Calculated properties

orthorhombic Ga$_{3}$AlP$_{3}$Sb (space group Pmm2), neutral Ga-on-Sb antisite (Ga$_{Sb}$), 32-atom cell by hybrid DFT (HSE06) (remark: doubtful) -> net spin moment of the cell 0.000 μB
NiCu (space group R-3m), Co substituting for Ni (next to 3 Cu and 9 Ni), 6.25% Co by DFT (PBEsol) (remark: doubtful: the k-mesh, or the interpolation on it, may be too coarse) -> net spin moment of the cell 4.895 μB
naquite (FeSi), vanadium atom occupying a Si lattice site, 1 in 16 by DFT (PBEsol) -> net spin moment of the cell 0.985 μB, largest spin moment on one atom 0.329 μB
Ba2UNiO6 (space group Fm-3m), neutral U vacancy, 40-atom cell by DFT (PBEsol) (remark: doubtful: the moment doesn't fit the electron count, so bands are partly filled on this k-mesh) -> net spin moment of the cell 5.554 μB, largest spin moment on one atom 0.899 μB
ScAlO$_{3}$ perovskite, Pb atom occupying a Sc lattice site (Pb$_{Sc}$), 1 in 8 by mTASK -> net spin moment of the cell 1 μB, largest spin moment on one atom 0.307 μB
rhombohedral VSn$_{3}$S$_{8}$ (space group R-3m), Sb atom occupying a S lattice site (Sb$_{S}$) (next to 3 Sn), 1 in 16 by hybrid DFT (HSE06) (remark: doubtful) -> net spin moment of the cell 0.232 μB, largest spin moment on one atom 1.624 μB
cryolite-type Na$_{3}$FeF$_{6}$, Zn atom occupying a Fe lattice site (Zn$_{Fe}$), 1 in 4 by r²SCAN+rVV10 (remark: doubtful: the moment doesn't fit the electron count, so bands are partly filled on this k-mesh) -> net spin moment of the cell 14.44 μB, largest spin moment on one atom 4.096 μB
orthorhombic SrO$_{2}$ (space group Cmcm), Na atom occupying a Sr lattice site (Na$_{Sr}$), 1 in 16 by DFT (r2SCAN) -> net spin moment of the cell 1 μB, largest spin moment on one atom 0.179 μB
In2GaAl3N6 (space group Pm), neutral In vacancy (site 2 of 2), 24-atom cell by BEEF-vdW -> net spin moment of the cell 3 μB, largest spin moment on one atom 0.535 μB
NaLaHf2O6 (space group Imm2), neutral La-on-Hf antisite, 30-atom cell by DFT (r2SCAN) -> net spin moment of the cell 1 μB, largest spin moment on one atom 0.442 μB
tetragonal Yb$_{2}$FeS$_{4}$ (space group I4$_{1}$/amd), Co atom occupying a Fe lattice site (Co$_{Fe}$), 1 in 4 by hybrid DFT (HSE06) (remark: 4f moments left out) -> net spin moment of the cell 13 μB, largest spin moment on one atom 3.477 μB
pyrite-type MgSe$_{2}$, I atom occupying a Se lattice site (I$_{Se}$), 1 in 16 by DFT (r2SCAN) -> net spin moment of the cell 0.999 μB, largest spin moment on one atom 0.397 μB